{"formula": "hexagonal BiPTi2", "sg": "P63/mmc, #194", "xc": "PET-MAD-S 1.6 (machine-learned potential)", "remark": "without LO-TO splitting", "ω_max(Γ) [cm⁻¹]": 403}
{"formula": "tetragonal AgCa2Ge4Pt3", "sg": "P-4m2, #115", "case": "neutral Pt-site vacancy (VPt) (5-fold site), simulation box of 30 atoms", "xc": "DFT-r2SCAN", "mean outward NN displacement Δr around the defect [angstrom]": -0.145, "largest displacement of a host atom [angstrom]": 0.226}
{"formula": "Au2Ag7Ga2", "sg": "C2/m", "case": "(110) surface, 4.6 Å film", "xc": "PET-OMAD-S (machine-learned potential)", "γ_surf [J m-2]": 0.90}
{"formula": "monoclinic CuLi2O4Rh", "sg": "P2/m, #10", "case": "Al on the Cu site (AlCu), 1 of 4 replaced", "xc": "r2SCAN-L", "DOS within ~0.4 eV of E_F [states/eV per atom]": 0.349, "DOS spin polarization near E_F [%]": -16.69, "net spin magnetisation per cell [μ_B]": 3.477, "largest single-site spin moment (m_max) [μ_B]": 0.526}